Computed values

1. InSe(0001) (P63/mmc)/CaO(100): r2SCAN+rVV10 with HSE06 band edges VBO (InSe − CaO) -0.205 eV, CBO (InSe − CaO) -4.39 eV
2. Ag(110) covered by Cr3C2(001): r2SCAN+rVV10 work of interfacial separation 2.64 J m-2, shortest interatomic distance across the interface 2.43 Å, work function of Cr3C2 minus that of Ag 0.527 eV
3. OsAl2(001)/rhombohedral Al2O3(01-12): r2SCAN+rVV10 with HSE06 band edges VBO (OsAl2 − Al2O3) 4.43 eV, CBO (OsAl2 − Al2O3) -2.73 eV
4. RuSe2(100)/NiO(100): r2SCAN+rVV10 with HSE06 band edges VBO (RuSe2 − NiO) 0.179 eV, CBO (RuSe2 − NiO) -3.22 eV
5. two-layer La2PI2: r2SCAN+rVV10 interlayer separation energy 0.214 J m-2, shear stiffness per unit area 8.01 GPa/nm, interlayer gap d_gap (nucleus to nucleus) 3.43 Å
6. beta-MoGe2 (space group I4/mmm): r2SCAN+rVV10 work of adhesion to the GaN(10−10) surface from r2SCAN with the rVV10 van der Waals correction 1.96 J m-2, specific interfacial energy σ with the (10−10) face of GaN calculated using r2SCAN+rVV10 1.97 J m-2, r2SCAN+rVV10 wetting ratio with GaN(10−10) 0.53
7. Gd3BiO3(100)/cubic PbTiO3(100): r2SCAN+rVV10 with HSE06 band edges (remark: 4f levels left out) VBO (Gd3BiO3 − PbTiO3) 3.31 eV, CBO (Gd3BiO3 − PbTiO3) 1.22 eV
8. AuI(001) covered by AlSb(100): r2SCAN+rVV10 work of interfacial separation 0.280 J m-2, shortest interatomic distance across the interface 3.74 Å, interfacial dipole 0.675 eV